Simulation summary

1. MnCo2Al intermetallic in P4/mmm, neutral cobalt vacancy defect, 32-atom cell: r²SCAN mean outward shift of the defect site's first shell of neighbours 0.000 Å, largest shift of a host atom 0.037 Å
2. ScRh3B2 in P6/mmm, neutral Sc vacancy, 36-atom cell: r²SCAN mean outward shift of the defect site's first shell of neighbours -0.012 Å, largest shift of a host atom 0.297 Å
3. CaZn2Sn2 intermetallic in P4/nmm, neutral zinc vacancy defect (5-fold site), 30-atom cell: r²SCAN mean outward shift of the defect site's first shell of neighbours -0.190 Å, largest shift of a host atom 0.433 Å
4. rubidium lanthanum bismuth sulfide Rb2LaBiS4 in P2/m, neutral sulfur vacancy defect (next to 2 Bi and 1 La), 32-atom cell: HSE06 mean outward shift of the defect site's first shell of neighbours -0.091 Å, largest shift of a host atom 0.301 Å
5. MoWS2Te2 in Pm, neutral tungsten vacancy defect (site 1 of 2), 24-atom cell: r²SCAN+rVV10 mean outward shift of the defect site's first shell of neighbours -0.021 Å, largest shift of a host atom 0.289 Å
6. Sc4IrNi2Zn intermetallic in R-3m, neutral zinc-on-iridium antisite defect, 32-atom cell: r²SCAN mean outward shift of the defect site's first shell of neighbours 0.038 Å, largest shift of a host atom 0.049 Å
7. CrRu5 intermetallic in Cm, neutral chromium-on-ruthenium antisite defect (site 1 of 5), 36-atom cell: r²SCAN mean outward shift of the defect site's first shell of neighbours -0.016 Å, largest shift of a host atom 0.034 Å
8. indium aluminum antimonide InAlSb2 in R3m, neutral indium-on-aluminum antisite defect (site 1 of 2), 32-atom cell: r²SCAN mean outward shift of the defect site's first shell of neighbours 0.107 Å, largest shift of a host atom 0.122 Å
9. Pd5Cu2Sb in Fmmm, neutral Sb-on-Pd antisite (site 2 of 3), 32-atom cell: r²SCAN mean outward shift of the defect site's first shell of neighbours 0.010 Å, largest shift of a host atom 0.327 Å
10. chromium gallium hafnium selenide Cr3GaHfSe8 in R3m, neutral selenium vacancy defect (next to 2 Cr and 1 Hf), 26-atom cell: r²SCAN mean outward shift of the defect site's first shell of neighbours 0.178 Å, largest shift of a host atom 0.418 Å
11. indium phosphide, neutral indium vacancy defect, 32-atom cell: r²SCAN mean outward shift of the defect site's first shell of neighbours -0.118 Å, largest shift of a host atom 0.118 Å
12. MgAg3 intermetallic in C2/m, neutral magnesium-on-silver antisite defect (site 3 of 3), 32-atom cell: r²SCAN mean outward shift of the defect site's first shell of neighbours 0.018 Å, largest shift of a host atom 0.095 Å
13. magnesium rhodium palladium boride MgRh2PdB in P4/mmm, neutral palladium-on-rhodium antisite defect, 30-atom cell: r²SCAN mean outward shift of the defect site's first shell of neighbours 0.029 Å, largest shift of a host atom 0.033 Å
14. silver manganese indium telluride AgMnInTe3 in P1, neutral silver-on-manganese antisite defect, 36-atom cell: r²SCAN mean outward shift of the defect site's first shell of neighbours 0.038 Å, largest shift of a host atom 0.065 Å
15. Mg2La3In4 intermetallic in C2/m, neutral magnesium vacancy defect, 36-atom cell: r²SCAN mean outward shift of the defect site's first shell of neighbours -0.067 Å, largest shift of a host atom 0.683 Å
16. Sc8As3PTe3 in R-3m, neutral arsenic-on-tellurium antisite defect, 30-atom cell: r²SCAN mean outward shift of the defect site's first shell of neighbours -0.176 Å, largest shift of a host atom 0.203 Å
17. FePt4Ni3 intermetallic in P4mm, neutral iron-on-platinum antisite defect (next to 4 Fe, 4 Ni and 4 Pt), 32-atom cell: r²SCAN mean outward shift of the defect site's first shell of neighbours -0.052 Å, largest shift of a host atom 0.122 Å
18. Ga4In4Se7Te in P1, neutral gallium vacancy defect (site 2 of 4), 32-atom cell: r²SCAN+D3(BJ) mean outward shift of the defect site's first shell of neighbours -0.587 Å, largest shift of a host atom 1.561 Å
19. barium hafnium titanium oxide Ba4Hf3TiO12 in Amm2, neutral oxygen vacancy defect (site 1 of 5), 40-atom cell: PBEsol mean outward shift of the defect site's first shell of neighbours 0.055 Å, largest shift of a host atom 0.059 Å
20. AgGa4Al3 intermetallic in P-1, neutral aluminum vacancy defect (10-fold site), 32-atom cell: PBEsol mean outward shift of the defect site's first shell of neighbours -0.108 Å
21. zirconium titanium germanide Zr5Ti5Ge6 in Amm2, neutral titanium vacancy defect (5-fold site), 32-atom cell: r²SCAN mean outward shift of the defect site's first shell of neighbours 0.000 Å, largest shift of a host atom 0.062 Å
22. Bi2Cu2LaS2O4 in I4/mmm, neutral copper-on-sulfur antisite defect, 33-atom cell: r²SCAN+D3(BJ) mean outward shift of the defect site's first shell of neighbours 0.093 Å, largest shift of a host atom 0.106 Å
23. indium gallium phosphide InGa7P8 in Amm2, neutral phosphorus vacancy defect (site 3 of 4), 32-atom cell: r²SCAN mean outward shift of the defect site's first shell of neighbours -0.100 Å, largest shift of a host atom 0.525 Å
24. TiMo6Co in C2/m, neutral Ti-on-Mo antisite (next to 2 Co, 10 Mo and 2 Ti), 24-atom cell: r²SCAN mean outward shift of the defect site's first shell of neighbours 0.004 Å, largest shift of a host atom 0.026 Å
25. yttrium scandium nitride YSc2N in R-3m, neutral scandium vacancy defect, 36-atom cell: PBEsol mean outward shift of the defect site's first shell of neighbours 0.174 Å, largest shift of a host atom 0.186 Å
26. hafnium platinum selenide HfPt3Se8 in P-3m1, neutral selenium vacancy defect (site 4 of 4), 36-atom cell: r²SCAN+D3(BJ) mean outward shift of the defect site's first shell of neighbours 0.000 Å, largest shift of a host atom 0.124 Å
27. SrMg5Bi4 intermetallic in P-3m1, neutral magnesium-on-strontium antisite defect, 40-atom cell: r²SCAN mean outward shift of the defect site's first shell of neighbours -0.127 Å, largest shift of a host atom 0.128 Å
28. Ga2Te2BrI in Cm, neutral iodine-on-bromine antisite defect, 36-atom cell: r²SCAN+D3(BJ) mean outward shift of the defect site's first shell of neighbours 0.046 Å, largest shift of a host atom 0.047 Å
29. Ti4SiC2Sb in P-6m2, neutral antimony-on-titanium antisite defect (site 1 of 2), 32-atom cell: r²SCAN mean outward shift of the defect site's first shell of neighbours 0.129 Å, largest shift of a host atom 0.142 Å
30. hafnium titanium platinum selenide HfTiPt2Se8 in C2, neutral hafnium-on-platinum antisite defect (site 2 of 2), 36-atom cell: r²SCAN+D3(BJ) mean outward shift of the defect site's first shell of neighbours 0.124 Å, largest shift of a host atom 0.286 Å
31. Zn2HgS2Se in R3m, neutral zinc-on-mercury antisite defect, 24-atom cell: r²SCAN mean outward shift of the defect site's first shell of neighbours -0.154 Å, largest shift of a host atom 0.222 Å
32. CuZnF5 in C2/c, neutral F vacancy (site 3 of 3), 28-atom cell: r²SCAN (remark: not the ground state) mean outward shift of the defect site's first shell of neighbours 0.191 Å, largest shift of a host atom 0.360 Å